First-principles data

| Formula | System | Theory | Remark | Result |
|---|---|---|---|---|
| Ta-substituted 2H-MoSe2 (P63/mmc, 3.12% of Mo replaced, N_Ta = 5.0×10²⁰ cm⁻³) | layered bulk, neutral dopants in a periodic supercell, undoped r2SCAN+rVV10 lattice parameters, without SOC | r2SCAN on r2SCAN+rVV10 geometries | the same calculation in HSE06 missed its lab check | optical effective mass of the undoped host at the same hole concentration in the rigid-band approximation 0.997 m₀; bare plasma frequency ωp of the pristine host under rigid-band p-type doping to the same carrier density 0.835 eV |
| t-Hf0.5Zr0.5O2 (space group P42/nmc) co-doped with 6.25% Al and 6.25% Y on cation sites plus 3.12% compensating V_O per O site | unstressed, disorder represented by a single Hf14Zr14Al2Y2O62 quasirandom cell | r2SCAN+rVV10 | this method missed its lab check; the tetragonal cell is distorted, and is tetragonal only on average | one third of the trace of the static dielectric tensor at fixed strain 26.8; lowest principal static κ at fixed strain 23.7; intermediate principal low-frequency dielectric constant at constant strain, ionic plus electronic 26.3; largest eigenvalue of the static dielectric tensor at fixed strain 30.4 |